We ran HSE06 on a Mg dopant on a Si site in low quartz (O₂Si) (charge -1, spin 1/2, about C1 symmetry, nucleus: Si with 4 O at 1.60 to 1.62 Å, 3.5 Å from the atom with the most spin) (remark: HSE06, which gave the structure, may spread the hole too far) and found that its site spin magnetisation (Voronoi-cell integration) is 0.000 electrons.

We ran DD-PBE0 on HSE06 geometries on the C-Au pair (Cᵢ–Au_{Si}) in Si (charge 0, spin 3/2, about Cs symmetry, nucleus: Au with 5 Si at 2.48 to 2.64 Å, part of the defect, 3.57 Å from the atom with the most spin) (remark: a state with opposed spins is lower; the ground state is unsure) and found that its site spin magnetisation (Voronoi-cell integration) is 0.280 electrons.

We ran HSE06 on the vacancy-Ti pair (V_{O}–Ti_{Hf}) in monoclinic HfO₂ (No. 14) (charge +1, spin 1/2, on the O site with 3 Hf at a mean 2.08 Å, about C1 symmetry, nucleus: Hf with 7 O at 2.04 to 2.24 Å, 3.43 Å from the atom with the most spin) and found that its site spin magnetisation (Voronoi-cell integration) is 0.001 electrons and its atomic d spin population ρd (PAW sphere) is 0.001 electrons.

When a Si vacancy in β-N₄Si₃ (charge -1, spin 1/2, about C1 symmetry, nucleus: Si with 4 N at 1.69 to 1.75 Å, 1.69 Å from the atom with the most spin) is calculated with HSE06, the site spin magnetisation (Voronoi-cell integration) is -0.001 electrons, the spin-up minus spin-down s occupation in the atom's PAW sphere is -0.003 electrons, the p-projected spin magnetization within the atom's PAW sphere is -0.008 electrons and the atomic d spin population ρd (PAW sphere) is 0.008 electrons.

We ran r2SCAN on HSE06 geometries on the H-vacancy pair (Hᵢ–V_{Si}) in 4H-CSi (No. 186) (4H polytype, charge -2, spin 1/2, on the quasi-cubic site of Si, about C1 symmetry, nucleus: Si with 4 C at 1.83 to 1.90 Å, 1.83 Å from the atom with the most spin, the lower in isotropic coupling's size of 2 such) and found that its site spin magnetisation (Voronoi-cell integration) is 0.005 electrons.

We ran r2SCAN on HSE06 geometries on Rh on Ga's site in InGaZnO4 (P2/m) (Ga and Zn ordered in rows, charge +1, spin 1/2, about Cs symmetry, nucleus: Rh with 5 O at 1.86 to 2.05 Å, part of the defect and with the most spin) and found that its site spin magnetisation (Voronoi-cell integration) is 0.614 electrons.